Crystal	Space group	System	Method	Remark	Equilibrium log₁₀[c_pair/(c1 c2)] in dilute solution at 100 °C (c1 and c2 for unpaired atoms, all concentrations per host atom)	Equilibrium log₁₀[c_pair/(c1 c2)] in dilute solution at 400 °C (c1 and c2 for unpaired atoms, all concentrations per host atom)
copper	Fm-3m	pair of substitutional Ru and Ti atoms on the Cu sublattice, 108 atoms in the defect-free supercell	PBEsol on rescaled r²SCAN geometries	not checked against measurements; the interaction reaches far, so further shells and periodic images may matter; only an order of magnitude, with no vibrational entropy	11.4	6.8